DFT results

r2SCAN meta-GGA gives Cu₄LaBa₂O₈ in #65 a Ba 5d contribution to N(EF) in states per eV per Ba atom of 0.011, a La 5d contribution to N(EF) in states per eV per La atom of 0.005, a La 4f contribution to N(EF) in states per eV per La atom of 0.005, a Cu 3d contribution to N(EF) in states per eV per Cu atom of 0.23 and an O 2p contribution to N(EF) in states per eV per O atom of 0.12.
r2SCAN meta-GGA predicts that ZnAgCa in #62 has a Ca 3d contribution to N(EF) in states per eV per Ca atom of 0.58, an Ag 4d contribution to N(EF) in states per eV per Ag atom of 0.035 and a Zn 3d contribution to N(EF) in states per eV per Zn atom of 0.005.
r2SCAN meta-GGA gives Al₄Pd₂Ca in #136 a Ca 3d contribution to N(EF) in states per eV per Ca atom of 0.47, a Pd 4d contribution to N(EF) in states per eV per Pd atom of 0.16 and an Al 3p contribution to N(EF) in states per eV per Al atom of 0.37.
r2SCAN meta-GGA predicts that Cu4GaAl in C2/m has a Cu 3d contribution to N(EF) in states per eV per Cu atom of 0.067, a Ga 4s contribution to N(EF) in states per eV per Ga atom of 0.060, a Ga 4p contribution to N(EF) in states per eV per Ga atom of 0.28 and an Al 3p contribution to N(EF) in states per eV per Al atom of 0.28.
r2SCAN meta-GGA predicts that Sc₅NS₄ in #87 has a Sc 3d contribution to N(EF) in states per eV per Sc atom of 0.86, a N 2p contribution to N(EF) in states per eV per N atom of 0.039 and a S 3p contribution to N(EF) in states per eV per S atom of 0.060.
r2SCAN meta-GGA gives Ag3Au7Al2 in P-1 an Ag 4d contribution to N(EF) in states per eV per Ag atom of 0.044, an Au 5d contribution to N(EF) in states per eV per Au atom of 0.080 and an Al 3p contribution to N(EF) in states per eV per Al atom of 0.41.
r2SCAN meta-GGA gives Tl₂RbCs₃F₉ in #164 a Tl 6s contribution to N(EF) in states per eV per Tl atom of 0.46, a Tl 6p contribution to N(EF) in states per eV per Tl atom of 0.038 and a F 2p contribution to N(EF) in states per eV per F atom of 0.064.
r2SCAN meta-GGA predicts that Sc3Co8In in P3m1 has a Sc 3d contribution to N(EF) in states per eV per Sc atom of 0.49, a Co 3d contribution to N(EF) in states per eV per Co atom of 0.94, an In 5s contribution to N(EF) in states per eV per In atom of 0.039 and an In 5p contribution to N(EF) in states per eV per In atom of 0.55.